La2Ni3PtSb4 (#115) by DFT-HSE06 → calculated E_gap 0.00 eV
YNiIn (#62) by DFT-r2SCAN → atomic volume 20.1 Å³ per atom
ZrNi4Al8 (#139) by DFT-r2SCAN → shear modulus 95.0 GPa, modulus of elasticity in tension 234 GPa, Poisson's ratio 0.23, mass per unit volume 5.04 g/cm^3, inverse volume compressibility 147 GPa, universal anisotropy factor A_U 0.15
Zr2TeSe (#99) by DFT-r2SCAN → atomic volume 23.1 Å³ per atom
KBaBi (#194) by r²SCAN+rVV10 → Bi 6p orbital occupancy per atom 4.9, occupied Bi 6p band center relative to the valence band maximum -1.50 eV
SrZr2Pt2 (#139) by DFT-r2SCAN → mean Bader charge on strontium atoms 1.33 e, mean Bader charge on zirconium atoms 1.48 e, mean Bader charge on platinum atoms -2.14 e
TiVC2 (#194) by DFT-r2SCAN → unscreened plasma frequency 3.56 eV, rms Fermi velocity ⟨v_F²⟩^(1/2) 3.01 ×10⁵ m/s, resistivity–mean free path product (ρλ) 13.7 ×10⁻¹⁶ Ω m², ħω_p,min 3.36 eV, ħω_p (max) 3.94 eV, ρλ product along the best axis 13.6 ×10⁻¹⁶ Ω m²
RbCaBiI6 (#149) by r²SCAN shifted to the HSE06 gap with spin–orbit coupling → refractive index in the long-wavelength limit 2.15, electronic contribution to the dielectric constant 4.63, refractive index at a wavelength of 589 nm 2.42, static electronic birefringence 0.025, Δn at 589 nm 0.059, lowest photon energy with direct absorption coefficient α_dir ≥ 1 μm⁻¹ 2.49 eV
BaPtIn3 (#129) by DFT-r2SCAN → Ba 5p orbital occupancy per atom 5.9, occupied Ba 5p band center relative to the Fermi level -13.76 eV, Pt 5d orbital occupancy per atom 9.2, occupied Pt 5d band center relative to the Fermi level -2.99 eV, In 5s orbital occupancy per atom 1.2, occupied In 5s band center relative to the Fermi level -5.46 eV
BaAgScTe3 (#63) by DFT-HSE06 → calculated E_gap 1.05 eV
Ba3MgSb2O9 (#164) by DFT-r2SCAN → 11 component of the elastic stiffness tensor in Voigt notation 265 GPa, 12 component of the elastic stiffness tensor in Voigt notation 74.1 GPa, 13 component of the elastic stiffness tensor in Voigt notation 63.7 GPa, 33 component of the elastic stiffness tensor in Voigt notation 280 GPa, 44 component of the elastic stiffness tensor in Voigt notation 80.4 GPa, 14 component of the elastic stiffness tensor in Voigt notation 16.3 GPa
PtAu2Sn4 (#12), Sn-119 Moessbauer spectrometry by DFT-r2SCAN → average isomer shift relative to CaSnO3 or SnO2 2.20 mm/s